Relaxed structures from a DFT study of Mo substituting for Si at the (113) twin boundary in C54 TiSi2

They can include metastable forms and reference structures, such as a clean host or a free molecule. Learned potentials proposed many of the starting structures, and made any amorphous part.

A periodic cell (MoSi95Ti48), relaxed in r2SCAN with the first 20 atoms held:
144
Lattice="9.5151 0 0 3.6002 7.5218 0 0 0 28.5201" pbc="T T T"
Si 4.846 6.03 0.62
Si 9.604 6.03 0.62
Si 2.332 2.714 0.798
Si 7.089 2.714 0.798
Si 7.17 7.119 0.988
Si 11.927 7.119 0.988
Ti 4.736 3.611 1.325
Ti 9.494 3.611 1.325
Ti 1.089 0.76 1.959
Ti 5.847 0.76 1.959
Si 5.851 3.106 26.731
Si 10.609 3.106 26.731
Si 4.641 5.986 26.879
Si 9.398 5.986 26.879
Ti 3.598 1.864 27.319
Ti 8.355 1.864 27.319
Si 1.187 0.91 28.019
Si 5.945 0.91 28.019
Ti 2.397 4.916 28.019
Ti 7.155 4.916 28.019
Si 2.345 4.866 2.131
Si 7.102 4.865 2.132
Si 3.522 1.888 2.759
Si 8.279 1.891 2.761
Si 4.788 5.92 3.014
Si 9.544 5.92 3.011
Si 5.926 3.065 3.507
Si 10.684 3.066 3.505
Ti 7.135 7.046 3.67
Ti 11.893 7.048 3.665
Ti 3.529 4.151 4.3
Ti 8.286 4.153 4.301
Si 1.119 0.712 4.492
Si 5.88 0.708 4.495
Si 5.924 5.308 5.123
Si 10.683 5.309 5.109
Si 3.57 1.801 5.265
Si 8.325 1.802 5.266
Si 3.593 6.418 5.833
Si 8.35 6.414 5.843
Ti 5.926 2.94 6.047
Ti 10.684 2.944 6.042
Ti 2.344 0.038 6.623
Ti 7.102 0.04 6.634
Si 3.529 4.105 6.839
Si 8.277 4.099 6.842
Si 4.696 1.181 7.423
Si 9.455 1.19 7.422
Si 5.971 5.202 7.617
Si 10.706 5.204 7.588
Si 2.4 2.291 8.155
Si 7.154 2.29 8.171
Ti 8.327 6.35 8.393
Ti 3.564 6.358 8.372
Ti 4.754 3.43 8.979
Ti 9.499 3.445 8.977
Si 5.91 7.511 9.162
Si 10.696 7.488 9.201
Si 2.332 4.595 9.707
Si 7.105 4.595 9.798
Si 4.794 1.055 9.936
Si 9.527 1.067 9.938
Si 4.79 5.72 10.494
Si 9.544 5.71 10.548
Ti 2.347 2.223 10.687
Ti 7.107 2.243 10.701
Ti 7.131 6.806 11.298
Ti 11.926 6.799 11.37
Si 4.79 3.428 11.539
Si 9.466 3.427 11.538
Si 2.498 4.329 12.102
Si 5.999 0.401 12.171
Si 1.171 0.479 12.197
Si 7.235 4.396 12.463
Si 3.762 1.494 12.564
Si 8.474 1.538 12.601
Ti 4.724 5.629 13.03
Ti 9.486 5.581 13.138
Ti 5.951 2.561 13.73
Ti 10.746 2.783 13.722
Si 7.083 6.644 13.712
Si 11.899 5.688 13.931
Si 3.514 1.527 14.832
Si 8.301 1.475 14.854
Si 1.162 0.491 14.981
Si 5.987 4.788 15.018
Si 6.119 0.205 15.125
Ti 8.29 3.874 15.562
Ti 3.611 3.955 15.601
Mo 10.332 5.297 15.81
Ti 7.215 6.774 16.151
Ti 12.275 6.874 16.235
Si 5.894 2.513 16.316
Si 10.766 2.731 16.31
Si 4.901 5.614 17.068
Si 3.517 1.631 17.217
Si 8.297 1.649 17.257
Si 6.959 4.199 17.738
Si 8.817 5.57 17.657
Si 2.411 4.567 17.772
Ti 5.999 0.428 17.914
Ti 1.203 0.518 17.894
Ti 4.76 3.37 18.547
Ti 9.59 3.376 18.567
Si 7.124 6.94 18.727
Si 11.979 6.838 18.78
Si 2.435 2.205 19.386
Si 7.19 2.176 19.407
Si 4.779 5.712 19.561
Si 9.665 5.648 19.795
Si 4.787 1.089 20.095
Si 9.534 1.095 20.109
Ti 2.45 4.568 20.32
Ti 7.195 4.574 20.303
Ti 6.016 7.474 20.902
Ti 10.787 7.509 20.93
Si 4.841 3.408 21.107
Si 9.592 3.385 21.14
Si 3.66 6.331 21.706
Si 8.375 6.343 21.717
Si 2.382 2.311 21.889
Si 7.13 2.336 21.901
Si 5.965 5.206 22.437
Si 10.73 5.21 22.456
Ti 4.791 1.163 22.653
Ti 9.544 1.161 22.658
Ti 3.61 4.071 23.259
Ti 8.368 4.077 23.268
Si 6.039 7.518 23.447
Si 10.798 7.519 23.46
Si 6.008 2.908 24.081
Si 10.771 2.902 24.08
Si 3.578 6.435 24.216
Si 8.338 6.439 24.225
Si 3.56 1.802 24.782
Si 8.315 1.805 24.785
Ti 6.003 5.257 24.976
Ti 10.761 5.254 24.982
Ti 1.205 0.7 25.587
Ti 5.963 0.702 25.59
Si 3.617 4.061 25.831
Si 8.373 4.061 25.834
Si 7.156 7.059 26.378
Si 11.913 7.058 26.379

A slab (MoSi95Ti48), relaxed in r2SCAN with the first 20 atoms held:
144
Lattice="9.5151 0 0 3.6002 7.5218 0 0 0 40.75" pbc="T T F"
Si 5.832 3.123 18.405
Si 10.589 3.123 18.405
Si 4.633 6.003 18.535
Si 9.391 6.003 18.535
Ti 3.577 1.875 18.972
Ti 8.335 1.875 18.972
Si 1.158 0.936 19.682
Si 5.915 0.936 19.682
Ti 2.395 4.929 19.682
Ti 7.152 4.929 19.682
Si 4.847 6.037 20.796
Si 9.605 6.037 20.796
Si 2.337 2.722 20.983
Si 7.095 2.722 20.983
Si 7.171 7.128 21.169
Si 11.928 7.128 21.169
Ti 4.743 3.61 21.492
Ti 9.501 3.61 21.492
Ti 1.103 0.764 22.145
Ti 5.861 0.764 22.145
Si 8.658 1.461 6.416
Si 3.231 1.458 6.496
Si 10.843 4.769 6.563
Si 5.872 4.899 6.609
Si 9.536 6.728 6.798
Si 1.227 0.184 6.966
Ti 8.369 3.965 7.176
Ti 3.605 3.858 7.252
Mo 10.638 2.597 7.838
Ti 7.201 6.76 7.836
Ti 12.012 6.785 7.801
Si 6.105 2.83 8.054
Si 4.788 5.668 8.607
Si 8.274 1.656 8.777
Si 9.629 5.515 8.815
Si 3.511 1.619 8.857
Si 2.381 4.406 9.41
Si 7.156 4.502 9.443
Ti 5.966 0.49 9.516
Ti 1.189 0.458 9.649
Ti 4.817 3.359 10.223
Ti 9.567 3.358 10.236
Si 7.209 6.835 10.389
Si 11.969 6.815 10.38
Si 2.417 2.235 11.007
Si 7.192 2.212 11.007
Si 4.767 5.728 11.159
Si 9.519 5.728 11.236
Si 4.772 1.093 11.735
Si 9.475 1.114 11.772
Ti 2.413 4.582 11.968
Ti 7.164 4.586 11.975
Ti 5.999 7.481 12.541
Ti 10.758 7.489 12.541
Si 4.808 3.422 12.765
Si 9.576 3.423 12.79
Si 3.643 6.338 13.339
Si 8.384 6.34 13.359
Si 2.36 2.323 13.529
Si 7.12 2.325 13.532
Si 5.937 5.224 14.096
Si 10.71 5.227 14.1
Ti 4.766 1.171 14.302
Ti 9.526 1.169 14.313
Ti 3.589 4.079 14.916
Ti 8.343 4.085 14.922
Si 2.419 0.013 15.092
Si 7.176 0.017 15.094
Si 5.99 2.913 15.72
Si 10.751 2.918 15.718
Si 3.561 6.45 15.858
Si 8.321 6.452 15.868
Si 3.538 1.814 16.436
Si 8.296 1.819 16.438
Ti 5.988 5.264 16.631
Ti 10.747 5.266 16.631
Ti 1.189 0.715 17.242
Ti 5.948 0.714 17.245
Si 3.606 4.073 17.487
Si 8.363 4.075 17.487
Si 7.143 7.069 18.029
Si 11.902 7.068 18.029
Si 2.36 4.873 22.313
Si 7.117 4.873 22.313
Si 3.531 1.902 22.946
Si 8.288 1.903 22.947
Si 4.798 5.929 23.193
Si 9.556 5.929 23.192
Si 5.938 3.076 23.69
Si 10.696 3.077 23.69
Ti 7.15 7.059 23.85
Ti 11.908 7.059 23.85
Ti 3.538 4.167 24.487
Ti 8.295 4.167 24.487
Si 1.136 0.722 24.681
Si 5.894 0.722 24.681
Si 5.937 5.322 25.294
Si 10.694 5.322 25.294
Si 3.591 1.814 25.456
Si 8.349 1.814 25.456
Si 3.603 6.434 26.025
Si 8.361 6.434 26.025
Ti 5.946 2.955 26.238
Ti 10.704 2.955 26.238
Ti 2.355 0.064 26.826
Ti 7.113 0.064 26.826
Si 3.539 4.114 27.023
Si 8.297 4.113 27.023
Si 4.71 1.211 27.62
Si 9.468 1.211 27.62
Si 5.958 5.233 27.771
Si 10.716 5.233 27.771
Si 2.411 2.306 28.387
Si 7.168 2.306 28.387
Ti 3.586 6.381 28.566
Ti 8.344 6.381 28.566
Ti 4.763 3.463 29.154
Ti 9.52 3.463 29.154
Si 5.948 7.505 29.391
Si 10.706 7.505 29.39
Si 2.345 4.604 29.872
Si 7.103 4.604 29.872
Si 4.795 1.082 30.144
Si 9.552 1.082 30.144
Si 4.759 5.742 30.721
Si 9.516 5.742 30.721
Ti 2.428 2.244 30.958
Ti 7.185 2.244 30.958
Ti 7.087 6.909 31.613
Ti 11.844 6.909 31.613
Si 4.837 3.434 31.694
Si 9.595 3.434 31.694
Si 2.542 4.461 32.238
Si 7.3 4.461 32.238
Si 1.03 0.502 32.329
Si 5.788 0.502 32.329
Si 3.878 1.883 33.247
Si 8.635 1.882 33.247
Ti 4.721 5.644 33.244
Ti 9.479 5.645 33.244
Ti 1.474 2.779 33.712
Ti 6.231 2.78 33.712
Si 7.049 5.505 34.252
Si 11.807 5.504 34.252

A slab (MoSi95Ti48), relaxed in r2SCAN with the first 20 atoms held:
144
Lattice="9.5151 0 0 3.6002 7.5218 0 0 0 40.75" pbc="T T F"
Si 5.832 3.123 18.405
Si 10.589 3.123 18.405
Si 4.633 6.003 18.535
Si 9.391 6.003 18.535
Ti 3.577 1.875 18.972
Ti 8.335 1.875 18.972
Si 1.158 0.936 19.682
Si 5.915 0.936 19.682
Ti 2.395 4.929 19.682
Ti 7.152 4.929 19.682
Si 4.847 6.037 20.796
Si 9.605 6.037 20.796
Si 2.337 2.722 20.983
Si 7.095 2.722 20.983
Si 7.171 7.128 21.169
Si 11.928 7.128 21.169
Ti 4.743 3.61 21.492
Ti 9.501 3.61 21.492
Ti 1.103 0.764 22.145
Ti 5.861 0.764 22.145
Si 3.613 1.438 6.501
Si 8.372 1.438 6.501
Si 5.985 4.774 6.723
Si 10.743 4.775 6.723
Si 1.203 0.368 7.07
Si 5.961 0.369 7.07
Ti 3.625 3.853 7.303
Ti 8.382 3.854 7.303
Si 5.993 2.653 7.943
Si 10.751 2.652 7.943
Ti 7.215 6.765 7.853
Ti 11.972 6.765 7.853
Si 4.796 5.712 8.592
Si 9.554 5.712 8.592
Si 3.581 1.589 8.893
Si 8.339 1.589 8.893
Si 2.403 4.487 9.41
Si 7.161 4.487 9.41
Ti 1.211 0.487 9.661
Ti 5.968 0.487 9.661
Ti 4.81 3.353 10.214
Ti 9.568 3.353 10.213
Si 7.215 6.821 10.403
Si 11.973 6.821 10.403
Si 2.436 2.23 11.026
Si 7.194 2.23 11.026
Si 4.759 5.724 11.156
Si 9.517 5.723 11.156
Si 4.735 1.112 11.779
Si 9.493 1.112 11.779
Ti 2.405 4.583 11.959
Ti 7.163 4.583 11.959
Ti 5.987 7.487 12.543
Ti 10.744 7.487 12.543
Si 4.802 3.429 12.765
Si 9.559 3.429 12.765
Si 3.64 6.334 13.337
Si 8.397 6.334 13.337
Si 2.36 2.325 13.533
Si 7.118 2.325 13.533
Si 5.945 5.223 14.09
Si 10.702 5.223 14.09
Ti 4.766 1.169 14.315
Ti 9.524 1.169 14.315
Ti 3.587 4.082 14.92
Ti 8.345 4.082 14.92
Si 2.417 0.014 15.095
Si 7.175 0.014 15.095
Si 5.989 2.917 15.717
Si 10.746 2.917 15.717
Si 3.559 6.45 15.858
Si 8.316 6.45 15.858
Si 3.534 1.816 16.439
Si 8.292 1.816 16.439
Ti 5.986 5.265 16.627
Ti 10.744 5.265 16.627
Ti 1.187 0.714 17.243
Ti 5.944 0.715 17.243
Si 3.604 4.074 17.487
Si 8.362 4.074 17.487
Si 7.143 7.067 18.029
Si 11.901 7.067 18.028
Si 2.358 4.874 22.312
Si 7.118 4.872 22.315
Si 3.53 1.899 22.943
Si 8.29 1.904 22.948
Si 4.798 5.931 23.192
Si 9.56 5.926 23.195
Si 5.937 3.075 23.693
Si 10.693 3.084 23.69
Ti 11.905 7.061 23.847
Ti 7.152 7.056 23.854
Ti 3.535 4.168 24.481
Ti 8.296 4.169 24.493
Si 1.135 0.726 24.675
Si 5.895 0.718 24.684
Si 5.936 5.316 25.292
Si 10.69 5.33 25.309
Si 3.584 1.816 25.449
Si 8.345 1.817 25.457
Si 3.608 6.436 26.012
Si 8.369 6.43 26.039
Ti 5.945 2.951 26.246
Ti 10.704 2.964 26.24
Ti 2.348 0.064 26.811
Ti 7.117 0.067 26.833
Si 3.537 4.121 27.012
Si 8.295 4.109 27.035
Si 4.694 1.188 27.602
Si 9.464 1.227 27.623
Si 5.972 5.227 27.764
Si 10.764 5.237 27.819
Si 2.418 2.323 28.383
Si 7.178 2.294 28.41
Ti 3.59 6.382 28.551
Ti 8.365 6.351 28.609
Ti 4.772 3.445 29.121
Ti 9.525 3.482 29.156
Si 5.954 7.499 29.36
Si 10.68 7.504 29.411
Si 2.452 4.581 29.912
Si 7.053 4.582 29.912
Si 4.825 1.084 30.112
Si 9.54 1.12 30.144
Si 4.76 5.703 30.693
Si 9.562 5.725 30.829
Ti 2.419 2.183 30.954
Ti 7.096 2.194 31.034
Ti 7.144 6.788 31.492
Ti 11.952 6.884 31.511
Si 9.354 3.238 31.656
Si 4.648 3.5 31.659
Si 1.248 0.338 32.203
Si 7.303 4.405 32.314
Mo 11.388 4.445 32.411
Si 5.013 1.047 32.58
Ti 4.452 5.539 33.264
Ti 9.251 6.11 33.353
Si 7.248 0.859 33.468
Ti 10.429 2.354 33.669
Si 3.452 2.995 33.774
Ti 5.969 3.055 33.882
Si 6.853 5.603 34.222
Si 11.698 6.251 34.2

A slab (MoSi95Ti48), relaxed in r2SCAN with the first 20 atoms held:
144
Lattice="9.5151 0 0 3.6002 7.5218 0 0 0 40.75" pbc="T T F"
Si 5.832 3.123 18.405
Si 10.589 3.123 18.405
Si 4.633 6.003 18.535
Si 9.391 6.003 18.535
Ti 3.577 1.875 18.972
Ti 8.335 1.875 18.972
Si 1.158 0.936 19.682
Si 5.915 0.936 19.682
Ti 2.395 4.929 19.682
Ti 7.152 4.929 19.682
Si 4.847 6.037 20.796
Si 9.605 6.037 20.796
Si 2.337 2.722 20.983
Si 7.095 2.722 20.983
Si 7.171 7.128 21.169
Si 11.928 7.128 21.169
Ti 4.743 3.61 21.492
Ti 9.501 3.61 21.492
Ti 1.103 0.764 22.145
Ti 5.861 0.764 22.145
Si 10.859 4.825 6.532
Si 4.602 1.236 6.645
Si 5.917 4.955 6.563
Si 9.188 1.444 6.684
Si 9.695 6.896 6.812
Mo 2.145 0.846 6.986
Ti 3.626 3.749 7.248
Ti 8.387 3.988 7.247
Ti 7.325 6.647 7.939
Ti 12.059 6.77 7.854
Si 6.023 2.824 7.956
Si 10.718 2.873 8.008
Si 4.832 5.657 8.572
Si 8.099 1.696 8.755
Si 9.717 5.541 8.786
Si 3.557 1.547 8.92
Si 2.454 4.483 9.414
Ti 1.156 0.543 9.469
Ti 5.932 0.478 9.533
Si 7.129 4.47 9.469
Ti 4.785 3.363 10.197
Ti 9.547 3.366 10.23
Si 11.939 6.86 10.383
Si 7.21 6.805 10.458
Si 2.398 2.217 11.02
Si 7.174 2.196 11.03
Si 4.784 5.729 11.152
Si 9.505 5.72 11.225
Si 9.497 1.118 11.734
Si 4.742 1.108 11.755
Ti 2.422 4.591 11.965
Ti 7.171 4.575 11.992
Ti 10.763 7.488 12.548
Ti 5.998 7.487 12.562
Si 4.814 3.423 12.761
Si 9.574 3.421 12.778
Si 3.646 6.34 13.33
Si 8.386 6.34 13.363
Si 2.358 2.324 13.534
Si 7.113 2.32 13.538
Si 5.938 5.225 14.098
Si 10.706 5.224 14.094
Ti 4.763 1.169 14.306
Ti 9.527 1.168 14.298
Ti 3.586 4.082 14.915
Ti 8.343 4.083 14.917
Si 2.417 0.013 15.103
Si 7.175 0.014 15.096
Si 5.988 2.913 15.722
Si 10.747 2.913 15.724
Si 8.323 6.447 15.872
Si 3.563 6.452 15.855
Si 3.537 1.814 16.438
Si 8.295 1.815 16.434
Ti 5.987 5.262 16.632
Ti 10.747 5.264 16.631
Ti 1.188 0.714 17.245
Ti 5.948 0.714 17.244
Si 3.605 4.075 17.485
Si 8.363 4.073 17.486
Si 7.142 7.068 18.03
Si 11.902 7.069 18.027
Si 2.359 4.873 22.313
Si 7.117 4.873 22.314
Si 3.53 1.902 22.947
Si 8.288 1.902 22.947
Si 4.798 5.929 23.193
Si 9.555 5.929 23.192
Si 5.938 3.076 23.69
Si 10.696 3.076 23.69
Ti 7.149 7.059 23.85
Ti 11.907 7.059 23.85
Ti 3.537 4.167 24.487
Ti 8.295 4.167 24.487
Si 1.135 0.722 24.682
Si 5.893 0.722 24.682
Si 5.936 5.321 25.295
Si 10.694 5.322 25.295
Si 3.59 1.814 25.456
Si 8.348 1.814 25.456
Si 3.602 6.434 26.025
Si 8.36 6.434 26.025
Ti 5.945 2.955 26.239
Ti 10.703 2.955 26.239
Ti 2.354 0.064 26.827
Ti 7.111 0.064 26.827
Si 3.538 4.113 27.023
Si 8.295 4.113 27.023
Si 4.709 1.211 27.62
Si 9.467 1.211 27.62
Si 5.957 5.232 27.771
Si 10.714 5.232 27.771
Si 2.409 2.306 28.387
Si 7.167 2.306 28.387
Ti 3.585 6.38 28.567
Ti 8.342 6.381 28.567
Ti 4.761 3.463 29.155
Ti 9.519 3.463 29.155
Si 5.947 7.505 29.391
Si 10.704 7.505 29.391
Si 2.344 4.604 29.873
Si 7.101 4.604 29.873
Si 4.793 1.081 30.144
Si 9.551 1.081 30.144
Si 4.757 5.742 30.722
Si 9.515 5.742 30.722
Ti 2.426 2.243 30.959
Ti 7.183 2.243 30.959
Ti 7.085 6.909 31.614
Ti 11.842 6.909 31.614
Si 4.835 3.434 31.695
Si 9.593 3.434 31.695
Si 2.541 4.46 32.239
Si 7.298 4.461 32.239
Si 1.028 0.502 32.331
Si 5.786 0.502 32.331
Si 3.875 1.882 33.248
Si 8.632 1.882 33.248
Ti 4.72 5.644 33.245
Ti 9.477 5.644 33.245
Ti 1.471 2.779 33.714
Ti 6.228 2.779 33.714
Si 7.047 5.504 34.253
Si 11.805 5.505 34.253

A slab (MoSi95Ti48), relaxed in r2SCAN with the first 20 atoms held:
144
Lattice="9.5151 0 0 3.6002 7.5218 0 0 0 40.75" pbc="T T F"
Si 5.832 3.123 18.405
Si 10.589 3.123 18.405
Si 4.633 6.003 18.535
Si 9.391 6.003 18.535
Ti 3.577 1.875 18.972
Ti 8.335 1.875 18.972
Si 1.158 0.936 19.682
Si 5.915 0.936 19.682
Ti 2.395 4.929 19.682
Ti 7.152 4.929 19.682
Si 4.847 6.037 20.796
Si 9.605 6.037 20.796
Si 2.337 2.722 20.983
Si 7.095 2.722 20.983
Si 7.171 7.128 21.169
Si 11.928 7.128 21.169
Ti 4.743 3.61 21.492
Ti 9.501 3.61 21.492
Ti 1.103 0.764 22.145
Ti 5.861 0.764 22.145
Si 6.085 4.714 6.422
Si 10.614 4.903 6.528
Si 9.386 1.339 6.622
Mo 4.806 6.757 6.641
Si 2.515 1.369 6.874
Si 6.982 1.156 6.989
Ti 8.357 3.7 7.26
Ti 3.548 3.903 7.284
Ti 7.189 6.72 7.865
Ti 11.988 6.707 7.873
Si 5.885 2.911 8.013
Si 10.705 3.003 8.002
Si 9.562 5.627 8.591
Si 4.849 5.545 8.754
Si 3.737 1.558 8.884
Si 8.321 1.552 8.987
Si 7.167 4.473 9.419
Ti 1.204 0.485 9.474
Si 2.401 4.506 9.476
Ti 5.986 0.457 9.597
Ti 4.79 3.389 10.236
Ti 9.544 3.38 10.229
Si 7.201 6.827 10.409
Si 11.983 6.806 10.425
Si 2.428 2.207 10.977
Si 7.145 2.218 11.047
Si 4.761 5.748 11.198
Si 9.524 5.73 11.165
Si 9.528 1.1 11.735
Si 4.744 1.099 11.764
Ti 2.421 4.577 11.988
Ti 7.17 4.582 11.972
Ti 6 7.492 12.556
Ti 10.757 7.484 12.55
Si 4.822 3.415 12.782
Si 9.574 3.421 12.77
Si 8.401 6.334 13.34
Si 3.635 6.34 13.356
Si 2.359 2.325 13.522
Si 7.123 2.316 13.545
Si 5.949 5.225 14.096
Si 10.696 5.223 14.097
Ti 4.767 1.167 14.31
Ti 9.528 1.166 14.298
Ti 3.588 4.08 14.916
Ti 8.348 4.08 14.916
Si 2.418 0.013 15.099
Si 7.176 0.01 15.097
Si 5.992 2.914 15.724
Si 10.752 2.912 15.72
Si 3.564 6.449 15.867
Si 8.32 6.45 15.862
Si 3.54 1.814 16.437
Si 8.299 1.814 16.435
Ti 5.988 5.263 16.63
Ti 10.745 5.263 16.632
Ti 1.191 0.713 17.247
Ti 5.948 0.713 17.245
Si 3.604 4.074 17.486
Si 8.363 4.074 17.487
Si 7.144 7.067 18.03
Si 11.901 7.069 18.026
Si 2.359 4.873 22.313
Si 7.117 4.873 22.313
Si 3.531 1.903 22.947
Si 8.288 1.903 22.947
Si 4.798 5.929 23.192
Si 9.555 5.929 23.192
Si 5.938 3.077 23.69
Si 10.696 3.076 23.69
Ti 7.149 7.059 23.85
Ti 11.907 7.059 23.849
Ti 3.537 4.168 24.487
Ti 8.295 4.167 24.487
Si 1.136 0.723 24.682
Si 5.893 0.722 24.681
Si 5.936 5.322 25.294
Si 10.694 5.322 25.295
Si 3.591 1.814 25.456
Si 8.348 1.814 25.456
Si 3.603 6.434 26.025
Si 8.36 6.434 26.025
Ti 5.946 2.955 26.238
Ti 10.704 2.955 26.239
Ti 2.354 0.064 26.827
Ti 7.112 0.064 26.827
Si 3.538 4.114 27.023
Si 8.296 4.114 27.023
Si 4.71 1.212 27.62
Si 9.468 1.212 27.62
Si 5.957 5.233 27.771
Si 10.715 5.233 27.771
Si 2.41 2.306 28.387
Si 7.168 2.306 28.387
Ti 3.586 6.381 28.566
Ti 8.343 6.381 28.567
Ti 4.762 3.463 29.155
Ti 9.52 3.463 29.155
Si 5.948 7.506 29.391
Si 10.705 7.506 29.391
Si 2.345 4.604 29.873
Si 7.102 4.604 29.873
Si 4.794 1.082 30.144
Si 9.552 1.082 30.144
Si 4.758 5.743 30.722
Si 9.516 5.743 30.722
Ti 2.427 2.244 30.959
Ti 7.185 2.244 30.959
Ti 7.086 6.91 31.614
Ti 11.843 6.909 31.614
Si 4.837 3.435 31.695
Si 9.594 3.435 31.695
Si 2.542 4.461 32.239
Si 7.3 4.461 32.239
Si 1.03 0.503 32.33
Si 5.787 0.503 32.33
Si 3.876 1.883 33.248
Si 8.634 1.883 33.248
Ti 4.721 5.645 33.245
Ti 9.478 5.645 33.245
Ti 1.472 2.78 33.713
Ti 6.23 2.78 33.713
Si 7.049 5.505 34.253
Si 11.806 5.505 34.253

A slab (MoSi95Ti48), relaxed in r2SCAN with the first 20 atoms held:
144
Lattice="9.5151 0 0 3.6002 7.5218 0 0 0 40.75" pbc="T T F"
Si 5.832 3.123 18.405
Si 10.589 3.123 18.405
Si 4.633 6.003 18.535
Si 9.391 6.003 18.535
Ti 3.577 1.875 18.972
Ti 8.335 1.875 18.972
Si 1.158 0.936 19.682
Si 5.915 0.936 19.682
Ti 2.395 4.929 19.682
Ti 7.152 4.929 19.682
Si 4.847 6.037 20.796
Si 9.605 6.037 20.796
Si 2.337 2.722 20.983
Si 7.095 2.722 20.983
Si 7.171 7.128 21.169
Si 11.928 7.128 21.169
Ti 4.743 3.61 21.492
Ti 9.501 3.61 21.492
Ti 1.103 0.764 22.145
Ti 5.861 0.764 22.145
Si 4.104 1.3 6.355
Si 8.863 1.435 6.564
Si 5.923 4.869 6.578
Si 10.663 4.914 6.641
Si 6.223 0.416 7.071
Mo 1.779 0.574 7.076
Ti 3.566 3.768 7.216
Ti 8.327 3.868 7.252
Ti 12.007 6.773 7.834
Ti 7.331 6.668 7.865
Si 5.94 2.704 7.952
Si 10.645 2.785 8.02
Si 4.803 5.695 8.518
Si 9.627 5.64 8.666
Si 3.551 1.544 8.832
Si 8.296 1.632 8.881
Si 2.389 4.462 9.39
Si 7.1 4.453 9.427
Ti 1.2 0.497 9.601
Ti 5.944 0.484 9.639
Ti 4.772 3.341 10.184
Ti 9.562 3.37 10.254
Si 7.222 6.795 10.433
Si 11.961 6.825 10.39
Si 2.429 2.224 11.018
Si 7.17 2.216 11.033
Si 4.769 5.717 11.133
Si 9.512 5.726 11.188
Si 4.723 1.105 11.776
Si 9.491 1.122 11.774
Ti 2.416 4.585 11.958
Ti 7.173 4.574 11.974
Ti 10.753 7.484 12.543
Ti 5.99 7.481 12.553
Si 4.812 3.421 12.758
Si 9.569 3.424 12.788
Si 3.646 6.333 13.329
Si 8.394 6.336 13.351
Si 2.359 2.321 13.532
Si 7.12 2.32 13.54
Si 5.942 5.221 14.091
Si 10.708 5.223 14.094
Ti 4.764 1.17 14.31
Ti 9.529 1.164 14.313
Ti 3.588 4.079 14.916
Ti 8.342 4.083 14.922
Si 2.418 0.012 15.099
Si 7.176 0.013 15.094
Si 5.989 2.914 15.722
Si 10.746 2.916 15.722
Si 3.56 6.449 15.855
Si 8.321 6.449 15.864
Si 3.536 1.814 16.439
Si 8.293 1.815 16.438
Ti 5.989 5.263 16.629
Ti 10.746 5.264 16.63
Ti 1.188 0.713 17.244
Ti 5.947 0.713 17.243
Si 3.605 4.074 17.485
Si 8.363 4.073 17.488
Si 7.143 7.067 18.03
Si 11.902 7.067 18.026
Si 2.36 4.873 22.313
Si 7.117 4.873 22.314
Si 3.531 1.903 22.947
Si 8.288 1.902 22.947
Si 4.798 5.929 23.193
Si 9.555 5.929 23.193
Si 5.938 3.077 23.69
Si 10.696 3.077 23.69
Ti 7.149 7.059 23.85
Ti 11.907 7.059 23.85
Ti 3.537 4.167 24.488
Ti 8.295 4.167 24.488
Si 1.135 0.722 24.682
Si 5.893 0.722 24.682
Si 5.936 5.322 25.295
Si 10.694 5.322 25.295
Si 3.59 1.814 25.456
Si 8.348 1.814 25.456
Si 3.602 6.434 26.025
Si 8.36 6.434 26.025
Ti 5.945 2.955 26.239
Ti 10.703 2.955 26.239
Ti 2.354 0.064 26.827
Ti 7.111 0.064 26.827
Si 3.538 4.113 27.023
Si 8.296 4.113 27.024
Si 4.709 1.211 27.62
Si 9.467 1.211 27.621
Si 5.957 5.232 27.771
Si 10.714 5.232 27.771
Si 2.409 2.306 28.387
Si 7.167 2.306 28.387
Ti 3.585 6.381 28.567
Ti 8.342 6.381 28.567
Ti 4.761 3.463 29.155
Ti 9.519 3.463 29.155
Si 5.947 7.505 29.391
Si 10.705 7.505 29.391
Si 2.344 4.604 29.873
Si 7.101 4.604 29.873
Si 4.793 1.081 30.144
Si 9.551 1.081 30.145
Si 4.757 5.742 30.722
Si 9.515 5.742 30.722
Ti 2.426 2.244 30.959
Ti 7.184 2.243 30.959
Ti 7.085 6.908 31.614
Ti 11.843 6.909 31.614
Si 4.835 3.434 31.695
Si 9.593 3.434 31.696
Si 2.542 4.461 32.239
Si 7.298 4.46 32.239
Si 1.029 0.502 32.331
Si 5.786 0.502 32.33
Si 3.875 1.881 33.248
Si 8.634 1.882 33.249
Ti 4.72 5.644 33.245
Ti 9.477 5.645 33.245
Ti 1.472 2.78 33.714
Ti 6.23 2.778 33.713
Si 7.048 5.504 34.253
Si 11.805 5.505 34.253
